compound & case & functional & remark & result \\
\hline
Ru_3 on 2D hexagonal BN (monolayer) & no chemical reaction with the support & rev-vdW-DF2 & the same calculation in r2SCAN+rVV10 missed its lab check & energy of the heaped or upright form less the flat-lying form -0.83 eV \\
initially bare Mo(100), after adsorbing 2.5 Cl per nm² & reaction Cl(g) → Cl(surface), 0.79 nm² cell & rev-vdW-DF2//r2SCAN+rVV10 & r2SCAN+rVV10 missed its lab check; r2SCAN+rVV10's magnetism here may be an artefact & average reaction energy from zero to this coverage -4.60 eV \\